Simulation summary

(101) surface of α-cristobalite SiO2 with a single-silanol density of 4.9 nm⁻², C atom (in C6H15O3Si; bonded to 3 H and C; one of 3 alike) of the adsorbed product of the step O-H* + Si(OEt)4 → O-Si(OEt)3* + EtOH, 0.61 nm⁻² coverage by HSE06 ΔSCF on r²SCAN+rVV10 geometries (remark: its lab check passed, but had no case like this; the product may have lower forms) -> BE(C 1s) relative to E_vac of the surface prior to adsorption (single-line experimental calibration) 290.36 eV
adsorbate-free Mo (110) facet, C atom (in C3H9Si; bonded to 3 H and Si, and to Mo of the surface; one of 2 alike) of reacted SiMe3Cl (split into C3H9Si (on Mo) and Cl (on Mo)), 0.89 nm⁻² coverage by r²SCAN ΔSCF on r²SCAN+rVV10 geometries (remark: its lab check passed, but had no case like this; other products may be lower) -> C 1s core-level binding energy relative to EF (calibrated against one experimental peak) 283.96 eV
Si(111), with one Cl on each top Si atom, C atom (in CH3; bonded to 3 H, and to Si of the surface) of reacted InMe3 (split into C2H6ClIn (with Cl from the slab, with no bond to the surface) and CH3 (on Si)), coverage 0.87 per nm² by HSE06 ΔSCF on r²SCAN+rVV10 geometries (remark: its lab check passed, but had no case like this; other products may be lower) -> BE(C 1s) relative to E_vac of the surface prior to adsorption (single-line experimental calibration) 288.87 eV
O(2×2)/Ru(0001) surface with hcp-site O at 1/4 ML coverage, C atom (bonded to H, 2 C and Ru; one of 5 alike) of intact adsorbed (2,4-dimethylpentadienyl)(ethylcyclopentadienyl)ruthenium, 0.99 nm⁻² coverage by r²SCAN ΔSCF on r²SCAN+rVV10 geometries (remark: its lab check passed, but had no case like this) -> C 1s core-level binding energy relative to EF (calibrated against one experimental peak) 285.09 eV
amorphous Al2O3 with 7.2 OH groups/nm², C atom (in a molecule with no bond to the surface; bonded to 3 H and Si; C-Si 1.86 Å; one of 2 alike) of intact adsorbed SiMe3Cl, 0.90 nm⁻² coverage by HSE06 ΔSCF on r²SCAN+rVV10 geometries (remark: its lab check passed, but had no case like this; one small patch, and a learned potential made the glass; the surface is metastable, as it has a lower form; at best metastable, as a reacted form is lower) -> BE(C 1s) relative to E_vac of the surface prior to adsorption (single-line experimental calibration) 289.29 eV
amorphous HfO2 with 6.7 OH groups/nm², C atom (bonded to 3 H and C) of intact adsorbed EtI, 0.84 nm⁻² coverage by HSE06 ΔSCF on r²SCAN+rVV10 geometries (remark: its lab check passed, but had no case like this; one small patch, and a learned potential made the glass) -> BE(C 1s) relative to E_vac of the surface prior to adsorption (single-line experimental calibration) 289.92 eV